Computed values

Compound & Space group & Case & Method & Remark & Result \\
\hline
zinc-blende GaP & F$\bar{4}$3m & complex formed by a substitutional oxygen impurity at the phosphorus site and a substitutional zinc impurity at the gallium site, total magnetization (μB): 0 for q = 0, 1 for q = -1 & DD-r2SCAN & one charge is never the lowest (negative U); such values missed their lab check & vertical PL energy, conduction band electron captured by the defect at q = 0 0.21 eV; vertical photoionisation energy for electron release from charge state -1 1.13 eV; vertical emission energy for recombination of a valence band hole with the defect in charge state -1 1.23 eV; vertical photoionization energy for hole emission from charge state 0 2.14 eV \\
rutile SnO2 & P42/mnm & Mo on Sn's site & HSE06 & - & zero-phonon energy for electron capture at a centre of charge +2 1.70 eV; relaxation energy for electron capture in charge state +2 0.82 eV; average phonon energy for electron capture in charge state +2 81 meV; lower-bound Huang-Rhys factor for capture of an electron by the defect with charge +2 10.1; classical barrier for electron capture by multiphonon emission at a center of charge +2 0.24 eV; peak emission energy E$_{em}$ for electron capture at charge +2 (if radiative) 0.88 eV \\
Si–Si cleavage step in silicon wet etching by aqueous HO$_2$⁻ (cluster model Si(SiH$_3$)$_2$(OH)-SiH$_3$, no O–O cleavage) & - & 1 M etchant, 3 more waters treated explicitly, associative channel & LC-ωPBE-D3(BJ)/SMD//B3LYP-D4 & this method missed its lab check & Gibbs free energy of the reactant complex relative to the separated reactants at 25 °C -14.9 kJ mol⁻¹; Gibbs free energy of the first transition state (Si-O bond formation) relative to the separated reactants at 25 °C 25.0 kJ mol⁻¹; Gibbs free energy at 25 °C of adduct intermediate Int1 referenced to the infinitely separated reactants 16.9 kJ mol⁻¹; G(TS2) − G(separated reactants) for the Si–Si bond-breaking step at 25 °C 54.3 kJ mol⁻¹; second-intermediate free energy referenced to the free reactants (bond broken, entering group bonded to the centre, 25 °C) 37.7 kJ mol⁻¹; free energy of the third activated complex (H transfer) relative to the sum of the individual reactant free energies at 25 °C 38.4 kJ mol⁻¹ \\
three-coordinated Si dangling-bond site (all three neighbours O) near the interface of SiO$_2$ on a Si(001) substrate, interface model 3 & - & 3.6 Å into the amorphous SiO2 from interface 2, total charge 0, reaction: Si• + H2O → Si-OH + H & LC-ωPBE & one path at one site in one model; the released atom ends up bonded, not free; not checked against measurements & forward activation energy 1.02 eV \\
amorphous phase of In-Ga-Zn-O with 2:1:3 cation stoichiometry & - & Zn atom (bonded to 4 O; 3.65 Å from the defect) at an O vacancy holding one H (charge +1; as H on metal; the missing O was bonded to 2 In, 1 Ga and 1 Zn; nearest metals In at 2.1 Å, In at 2.3 Å, Ga at 2.3 Å, Zn at 3.0 Å and Zn at 3.4 Å) & LAK on r2SCAN geometries & such values missed their lab check; a learned potential made the glass & ⁶⁷Zn NQCC (C_Q) -32.9 MHz \\
decomposition of adsorbed SiHCH3 to adsorbed SiCH3 and adsorbed H on the silicon-terminated (10-11) face of hexagonal MoSi2 & - & - & RPBE//rev-vdW-DF2 & not checked against measurements & reaction energy relative to isolated adsorbed species, without coadsorbate interactions -0.51 eV \\
Ru & P63/mmc & free-standing 0.7 nm thick (10-10) film, 6 atomic layers, both faces Ru-terminated and cut 0.78 Å above the next layer, with 8.7 Cl atoms/nm² adsorbed in an ordered layer on the top face, 300 K, current along [0001] & r2SCAN & not checked against measurements; magnetic here, unlike the bulk, perhaps spuriously; functionals differ widely on its moments; the adsorbed atoms are so close that they probably repel and overlap & width-normalized ballistic conductance at ΔE$_F$ = -0.2 eV 9.46 G₀/nm; width-normalized ballistic conductance at ΔE$_F$ = -0.1 eV 9.35 G₀/nm; width-normalized ballistic conductance at ΔE$_F$ = +0.1 eV 7.82 G₀/nm; width-normalized ballistic conductance at ΔE$_F$ = +0.2 eV 8.36 G₀/nm \\
amorphous phase of In-Ga-Zn-O with 2:1:2 cation stoichiometry & - & In atom (with a share of the trapped electrons; neighbours O at 2.13, 2.17, 2.24 and 2.41 Å; nearest metal Zn at 2.53 Å; 2.88 Å from the defect) at interstitial H (charge -1; as a hydroxyl; nearest metals Zn at 2.6 Å, In at 2.7 Å, In at 2.7 Å, Zn at 2.9 Å and In at 2.9 Å) & r2SCAN ΔSCF & not checked against measurements; a learned potential made the glass; it may ionize in a larger cell; metals trap two of the electrons, and in HSE06 such forms are almost never as stable as charge +1; without the cell's charged background, about 0.2 eV higher per unit of positive charge & In 3d binding energy relative to the average for indium in the defect-free film -0.76 eV \\
gaseous Rh(NH2)(chd) & - & name: amido(1,3-cyclohexadiene)rhodium & binary-encounter-Bethe (BEB) theory on Hartree-Fock orbitals with an ωB97M-V threshold & not checked against measurements; Hartree-Fock's electronic state may differ from DFT's & Maxwell-averaged electron ionisation rate coefficient ⟨σv⟩ at T$_e$ = 2 eV 1e-15 m³/s; Maxwell-averaged electron ionisation rate coefficient ⟨σv⟩ at T$_e$ = 3 eV 6.1e-15 m³/s; Maxwell-averaged electron ionisation rate coefficient ⟨σv⟩ at T$_e$ = 5 eV 3.4e-14 m³/s; Maxwell-averaged electron ionisation rate coefficient ⟨σv⟩ at T$_e$ = 10 eV 1.6e-13 m³/s \\
formation of cyclo[C(CH$_2$CH$_3$)(SiI)CHCHCHCH]* and I* from cyclo[C(CH$_2$CH$_3$)(SiI$_2$)CHCHCHCH]* on the NiSi(111) facet with Ni/Si termination & - & - & harmonic transition-state theory on RPBE//rev-vdW-DF2 & - & lg(k$_{fwd}$/s⁻¹) at 200 °C 13.0; lg(k$_{fwd}$/s⁻¹) at 300 °C 13.1; lg(k$_{fwd}$/s⁻¹) at 400 °C 13.1; log10 of the site-normalized backward rate constant in s⁻¹ at unit coverages, 300 °C 7.2 \\
hydrolysis of the Ge–N bond by liquid water in the Ge(OH)$_3$-NH$_2$ cluster model of an oxidized germanium nitride surface & - & associative mechanism, in pure water, 3 extra water molecules treated explicitly & r2SCAN-D4/SMD//B3LYP-D4 & this method missed its lab check & activation free energy at 25 °C (largest rise from the reactants or any earlier minimum) 23.7 kJ mol⁻¹; log10(k$_{Eyring}$/s⁻¹) per bond at 25 °C in pure water 8.6 \\
third transition state in the aqueous cleavage of the Ge-H bond of GeH(SiH3)(OH)-H (a cluster model of SiGe) by OH⁻ & - & 3 further explicit waters, etchant at 1 mol/L, associative path; at this point: H transfer & B3LYP-D4/C-PCM & - & Ge–H(leaving group) distance 3.333 Å; abs(ν$_{imag}$) 1206 cm⁻¹ \\
electron-impact cracking of SiH(NH$_2$) gas to Si(NH$_2$)⁺ + H + 2e⁻ & - & - & CCSD(T)//ωB97X-D3(BJ) & not checked against measurements & thermochemical threshold at 0 K 10.03 eV \\
a single W adatom at a B step (with a triangular microfacet) of Pt(111) & - & - & PBEsol & the same calculation in r2SCAN+rVV10 missed its lab check on metal adatoms; the adatom is metastable, as it's lower once it enters or rearranges the surface & E$_{ads}$(step foot) relative to the gas-phase atom (negative = exothermic) -8.354 eV \\
low quartz (SiO$_2$) & - & substitutional gold impurity at the silicon site, charge 0, spin 1/2, about C1 symmetry, nucleus: O with 1 Si at 1.61 Å and 1 Au at 1.92 Å, part of the defect, 2.64 Å from the atom with the most spin & r2SCAN on HSE06 geometries & in a test radical the isotropic part was over 25% off the all-electron value & ¹⁷O Fermi contact term -2.10 MHz; anisotropic part b of the ¹⁷O hyperfine interaction (A∥ = a$_{iso}$ + 2b) -2.49 MHz \\
Mo((CH3)3CN)N adsorbed on Mo/N-terminated β-Mo2N(001) & - & - & r2SCAN+rVV10//rev-vdW-DF2 & the same calculation in rev-vdW-DF2 missed its lab check; the program warned about an electronic state & formation energy relative to Mo(s), CH$_4$(g), NH$_3$(g) and H$_2$(g) 2.60 eV \\